DFT results

* trigonal ordered Ga0.5Al0.5As (No. 156): r²SCAN calculated minimum direct band gap 1.298 eV
* tetragonal CuKH3 (No. 139), constrained to the KAuH3 lattice: HSE calculated minimum direct band gap 2.424 eV
* triclinic C10H8I2F2N2Pt (No. 2), under an applied pressure of 0.5 GPa: r²SCAN+rVV10 calculated minimum direct band gap 2.206 eV
* gamma-PdCl2: MN15 calculated minimum direct band gap 4.585 eV
* tetragonal SO2 (No. 135): GAM calculated minimum direct band gap 4.503 eV
* monoclinic NbTlOBr4 (No. 5), biaxially strained by +1.6% in the (010) plane, cell otherwise fixed: HSE calculated minimum direct band gap 2.210 eV
* rhombohedral Ti2Si5C7 (No. 160), -0.75% biaxial strain parallel to (0001): GFN1-xTB (tight binding) calculated minimum direct band gap 0.744 eV
* BiAs7S12 (Pm): LC-ωPBE calculated minimum direct band gap 5.743 eV
* double perovskite WMgBa2O6 (No. 225): HSE calculated minimum direct band gap 4.423 eV
* Ga5AsSb4 (I-4), +1.5% biaxial strain in the (110) plane: r²SCANh calculated minimum direct band gap 0.593 eV; vs lab value: unstrained GaAs0.2Sb0.8 (alloy, F-43m): band gap 0.68 eV (polycrystal, 300 K, optical)
* rhombohedral ScNaS2 (No. 166), uniaxial strain ∥ [11-20]: +1.5%: HSE calculated minimum direct band gap 3.564 eV
* monoclinic LaHO2 (No. 11): GGA-PBEsol calculated minimum direct band gap 4.071 eV
* rhombohedral ZrI2 (No. 160): HSE06+D3(BJ) calculated minimum direct band gap 1.680 eV; vs lab value: ZrI2 (α (β-MoTe2 type), P21/m): band gap 0.1 eV (approximate, electrical)
* tetragonal AlAgGeO4 (No. 82), +2.4% biaxial strain parallel to (001): HSE calculated minimum direct band gap 2.591 eV
* monoclinic Nb2O5 (No. 12), strained +3.38% in shear between [100] and [010]: GGA-PBEsol calculated minimum direct band gap 2.721 eV; vs lab value: unstrained Nb2O5 (orthorhombic, Pbam): band gap 3.5 eV
* monoclinic C6H8N2O2 (No. 14), under an applied pressure of 8 GPa: HSE06+D3(BJ) calculated minimum direct band gap 3.107 eV, directionally averaged hole effective mass (harmonic mean) 1.683 mₑ